sapphire (aluminum oxide), H-C pair (H_i–C_O), net spin 1 μB at charge -2 and 0 μB at charge -3
functional: HISS
remark: one charge is never the lowest (negative U); the pair isn't bound at some charges
configuration-coordinate difference ΔQ between the q = -2 and q = -3 equilibrium geometries: 2.80 amu^½ Å
largest atomic displacement between the -2 and -3 charge states: 0.32 Å

near-interface interstitial H atom in the HfO2-on-GaN(0001) stack, 1.3 Å into the amorphous HfO2 from interface 1, the Ga face, (0001), of GaN against HfO2, bonded to 1 O at charge +1, bonded to 2 Hf at charge -1
functional: HSE
remark: one site in one model; a metastable level; includes a wider rearrangement of the stack; the H stays a proton, with its electrons on the stack's own atoms; not converged with the cell's size; this method missed its lab check; includes rebonding
configuration-coordinate difference ΔQ between the 0 and -1 charge states: 40.7 amu^½ Å

diamond cubic silicon in Fd-3m, #227, N-C pair (N_i–C_Si), net spin 0 μB at charge +1 and 1 μB at charge 0
functional: DD-r2SCAN
configuration-coordinate difference ΔQ between the q = +1 and q = 0 equilibrium geometries: 1.74 amu^½ Å
largest atomic displacement between the +1 and 0 charge states: 0.31 Å

ordered Hf0.5Zr0.5O2 in Pc, #7, Hf-site Ag (AgHf), net spin 1 μB at charge 0 and 0 μB at charge -1
functional: DD-r2SCAN
configuration-coordinate difference ΔQ between the q = 0 and q = -1 equilibrium geometries: 2.34 amu^½ Å
largest atomic displacement between the 0 and -1 charge states: 0.23 Å

wurtzite gallium(III) nitride in P6_3mc, #186, Mg-Cd pair (MgGa–CdGa), net spin 2 μB at charge 0 and 1 μB at charge -1
functional: HISS
configuration-coordinate difference ΔQ between the q = 0 and q = -1 equilibrium geometries: 1.69 amu^½ Å
largest atomic displacement between the 0 and -1 charge states: 0.09 Å

near-interface O vacancy in a-Al2O3/β-Ga2O3(-201), 3.4 Å into the amorphous Al2O3 from interface 1, at a site bonded to 3 Al
functional: HSE
remark: one site in one model; a lower structure may be missing; this method missed its lab check; includes rebonding
configuration-coordinate difference ΔQ between the +2 and 0 charge states: 10.0 amu^½ Å

MgO in Fm-3m, Re on Mg's site, net spin 2 μB at charge +3 and 3 μB at charge +2
functional: HISS
configuration-coordinate difference ΔQ between the q = +3 and q = +2 equilibrium geometries: 1.06 amu^½ Å
largest atomic displacement between the +3 and +2 charge states: 0.09 Å

cubic zinc(II) selenide, Zn vacancy (VZn), net spin 1 μB at charge +1 and 0 μB at charge 0
functional: HISS
remark: the same atoms are lower as another defect
configuration-coordinate difference ΔQ between the q = +1 and q = 0 equilibrium geometries: 4.62 amu^½ Å
largest atomic displacement between the +1 and 0 charge states: 0.33 Å

4H-silicon carbide, H-vacancy pair (H_i–V_C), on the quasi-cubic site of C, net spin 1 μB at charge +2 and 0 μB at charge +1, in a metastable form at charge +2
functional: DD-r2SCAN
remark: one charge is never the lowest (negative U)
configuration-coordinate difference ΔQ between the q = +2 and q = +1 equilibrium geometries: 1.95 amu^½ Å
largest atomic displacement between the +2 and +1 charge states: 0.29 Å

beta-gallium(III) oxide, vacancy-N pair (VGa–NO), on the Ga site with 4 O neighbours at a mean 1.84 Å and the O site with 3 Ga neighbours at a mean 1.87 Å, net spin 1 μB at charge +1 and 2 μB at charge 0, in a metastable form at charge +1
functional: HISS
remark: it has rearranged away from the named sites; the same atoms are lower as another defect; one charge is never the lowest (negative U)
configuration-coordinate difference ΔQ between the q = +1 and q = 0 equilibrium geometries: 5.69 amu^½ Å
largest atomic displacement between the +1 and 0 charge states: 0.85 Å

β-Si3N4 in P63/m, Hf on Si's site next to Mg on Si's site, net spin 0 μB at charge 0 and 1 μB at charge -1
functional: r²SCAN
configuration-coordinate difference ΔQ between the q = 0 and q = -1 equilibrium geometries: 4.34 amu^½ Å
largest atomic displacement between the 0 and -1 charge states: 0.85 Å

Cu2O in Pn-3m, Cl on O's site, net spin 1 μB at charge 0 and 0 μB at charge -1, in a metastable form at charge -1
functional: HSE
remark: it has rearranged away from the named sites; one charge is never the lowest (negative U)
configuration-coordinate difference ΔQ between the q = 0 and q = -1 equilibrium geometries: 3.84 amu^½ Å
largest atomic displacement between the 0 and -1 charge states: 0.37 Å

baddeleyite-type hafnia, Al-Al pair (AlHf–AlHf), net spin 1 μB at charge -1 and 0 μB at charge -2, in a metastable form at charge -1
functional: DD-r2SCAN
remark: one charge is never the lowest (negative U)
configuration-coordinate difference ΔQ between the q = -1 and q = -2 equilibrium geometries: 2.88 amu^½ Å
largest atomic displacement between the -1 and -2 charge states: 0.21 Å

hexagonal lanthana, La-site Cr (CrLa), net spin 5 μB at charge -2 and 4 μB at charge -3
functional: HISS
remark: one charge is never the lowest (negative U); the spin is unsure; it has rearranged away from the named sites
configuration-coordinate difference ΔQ between the q = -2 and q = -3 equilibrium geometries: 5.66 amu^½ Å
largest atomic displacement between the -2 and -3 charge states: 0.45 Å

wurtzite aluminum nitride in P6_3mc, #186, H-Zn pair (H_i–Zn_Al), net spin 0 μB at charge 0 and 1 μB at charge -1, in a metastable form at charge 0
functional: HISS
remark: one charge is never the lowest (negative U)
configuration-coordinate difference ΔQ between the q = 0 and q = -1 equilibrium geometries: 4.96 amu^½ Å
largest atomic displacement between the 0 and -1 charge states: 2.08 Å

InGaZnO4 in P2/m, Hf on In's site next to a vacancy of Ga, with its cations ordered, on the In site with 6 O neighbours at a mean 2.19 Å, net spin 1 μB at charge +1 and 2 μB at charge 0, in a metastable form at charge +1
functional: HSE
remark: may be a broken-symmetry spin state; one charge is never the lowest (negative U)
configuration-coordinate difference ΔQ between the q = +1 and q = 0 equilibrium geometries: 3.01 amu^½ Å
largest atomic displacement between the +1 and 0 charge states: 0.15 Å

zinc-blende gallium(III) arsenide in F-43m, #216, Ga-site Cu (CuGa), net spin 2 μB at charge 0 and 1 μB at charge -1
functional: r²SCAN
remark: depends on the cell's size
configuration-coordinate difference ΔQ between the q = 0 and q = -1 equilibrium geometries: 1.38 amu^½ Å
largest atomic displacement between the 0 and -1 charge states: 0.05 Å

2H-tungsten disulphide in P6_3/mmc, #194, S vacancy (VS), net spin 0 μB at charge 0 and 1 μB at charge -1
functional: r²SCAN
configuration-coordinate difference ΔQ between the q = 0 and q = -1 equilibrium geometries: 1.74 amu^½ Å
largest atomic displacement between the 0 and -1 charge states: 0.07 Å

α-quartz silicon dioxide, Ge-B pair (GeSi–BSi), net spin 1 μB at charge 0 and 0 μB at charge -1
functional: r²SCAN
configuration-coordinate difference ΔQ between the q = 0 and q = -1 equilibrium geometries: 4.10 amu^½ Å
largest atomic displacement between the 0 and -1 charge states: 0.56 Å

O vacancy near the interface of SiO2 on strain-relaxed Si0.25Ge0.75(001), 3.1 Å into the amorphous SiO2 from interface 1, at a site bonded to 2 Si
functional: HSE
remark: one site in one model; one charge is only metastable; not converged with the cell's size; this method missed its lab check; includes rebonding
configuration-coordinate difference ΔQ between the +2 and 0 charge states: 13.4 amu^½ Å

monoclinic zirconium dioxide, Zr-site Ag (AgZr), net spin 1 μB at charge +2 and 0 μB at charge +1, in a metastable form at charge +1
functional: HISS
remark: the same atoms are lower as another defect
configuration-coordinate difference ΔQ between the q = +2 and q = +1 equilibrium geometries: 2.53 amu^½ Å
largest atomic displacement between the +2 and +1 charge states: 0.14 Å

h-BN in P63/mmc, B on N's site, net spin 0 μB at charge 0 and 1 μB at charge -1
functional: HISS
configuration-coordinate difference ΔQ between the q = 0 and q = -1 equilibrium geometries: 1.23 amu^½ Å
largest atomic displacement between the 0 and -1 charge states: 0.25 Å

rutile germania, Ge-site Ru (RuGe), net spin 3 μB at charge +1 and 2 μB at charge 0
functional: HISS
configuration-coordinate difference ΔQ between the q = +1 and q = 0 equilibrium geometries: 1.02 amu^½ Å
largest atomic displacement between the +1 and 0 charge states: 0.05 Å

diamond (carbon), substitutional Cl (ClC), net spin 1 μB at charge +2 and 2 μB at charge +1
functional: DD-r2SCAN
remark: the spin is unsure
configuration-coordinate difference ΔQ between the q = +2 and q = +1 equilibrium geometries: 1.07 amu^½ Å
largest atomic displacement between the +2 and +1 charge states: 0.18 Å

rutile TiO2 in P42/mnm, Re on Ti's site, net spin 1 μB at charge +2 and 2 μB at charge +1, in a metastable form at charge +1
functional: HSE
remark: depends on the cell's size
configuration-coordinate difference ΔQ between the q = +2 and q = +1 equilibrium geometries: 1.96 amu^½ Å
largest atomic displacement between the +2 and +1 charge states: 0.09 Å

zinc-blende SiGe in F-43m, Zn on Si's site, an ordered alloy, net spin 2 μB at charge 0 and 1 μB at charge -1
functional: DD-r2SCAN
remark: the spin is unsure; depends on the cell's size
configuration-coordinate difference ΔQ between the q = 0 and q = -1 equilibrium geometries: 1.04 amu^½ Å
largest atomic displacement between the 0 and -1 charge states: 0.05 Å

cubic indium(III) oxide, vacancy-Mg pair (VIn–MgIn), on the In site with 6 O neighbours at a mean 2.18 Å and the In site with 6 O neighbours at a mean 2.19 Å, net spin 3 μB at charge +1 and 2 μB at charge 0
functional: r²SCAN
remark: the same atoms are lower as another defect
configuration-coordinate difference ΔQ between the q = +1 and q = 0 equilibrium geometries: 1.66 amu^½ Å
largest atomic displacement between the +1 and 0 charge states: 0.21 Å

In on Al's site near the interface of Al2O3 on As-terminated In0.5Ga0.5As(001), 0.4 Å into the amorphous Al2O3 from interface 1, the upper As-terminated (001) face of In0.5Ga0.5As against Al2O3, at a site bonded to 4 O
functional: HSE
remark: one site in one model; one charge is only metastable; the glass itself may hold the carrier; includes a wider rearrangement of the stack; not converged with the cell's size; this method missed its lab check; includes rebonding
configuration-coordinate difference ΔQ between the 0 and -1 charge states: 14.5 amu^½ Å

near-interface interstitial O atom in the Al2O3-on-GaN(0001) stack, 0.2 Å into the amorphous Al2O3 from interface 2, the N face, (000-1), of GaN against Al2O3, bonded to 3 Al at charge 0, bonded to 4 Al at charge -2
functional: HSE
remark: one site in one model; the defect moves or rebonds away from this site; its depth differs with its charge; this method missed its lab check; includes rebonding
configuration-coordinate difference ΔQ between the 0 and -2 charge states: 10.0 amu^½ Å

zinc-blende cadmium telluride, Cd-site Pb (PbCd), net spin 0 μB at charge +2 and 1 μB at charge +1
functional: r²SCAN
remark: one charge would lose its carrier to a band
configuration-coordinate difference ΔQ between the q = +2 and q = +1 equilibrium geometries: 3.10 amu^½ Å
largest atomic displacement between the +2 and +1 charge states: 0.10 Å

H interstitial near the Ge(001) interface with SiO2, 1.0 Å into the amorphous SiO2 from interface 2, bonded to 1 O at charge +1, bonded to 1 Ge at charge -1
functional: HSE
remark: one site in one model; a metastable level; its rebonding leaves an atom further out short of a bond; the H stays a proton, with its electrons on the stack's own atoms; its depth differs with its charge; this method missed its lab check; includes rebonding
configuration-coordinate difference ΔQ between the 0 and -1 charge states: 12.5 amu^½ Å

rutile stannic oxide, O-site C (CO), net spin 1 μB at charge +3 and 0 μB at charge +2
functional: HISS
remark: it has rearranged away from the named sites; the same atoms are lower as another defect
configuration-coordinate difference ΔQ between the q = +3 and q = +2 equilibrium geometries: 10.64 amu^½ Å
largest atomic displacement between the +3 and +2 charge states: 0.77 Å